Calculated properties

crystal	symmetry	case	theory	remark	average displacement of first-nearest-neighbor atoms away from the defect site [Å]	maximum host-atom displacement [Å]
rhombohedral ScTi$_{2}$VO$_{6}$	R3	neutral vacant Ti site (site 2 of 2), 40-atom host supercell	DFT-r2SCAN	-	0.205	0.323
NbSi	P213	neutral Nb vacancy, 32-atom cell	DFT-r2SCAN	-	-0.017	0.327
orthorhombic FePd$_{2}$Ni$_{5}$	Pbam	neutral antisite Fe on the Ni sublattice (site 3 of 3), 32-atom host supercell	DFT-r2SCAN	-	0.008	0.059
orthorhombic Cd$_{5}$Hg$_{2}$S$_{6}$Se	Imm2	neutral antisite S on the Hg sublattice (next to 4 S), 28-atom host supercell	DFT-r2SCAN	doubtful: the cell, or its vacuum, may be too small for this result	-0.099	1.397